First-principles data

compound  symmetry  functional  lowest zone-center optical phonon frequency (negative if imaginary) [cm^-1]
Y2ScAlN4  Pmmm  PBEsol  -292.3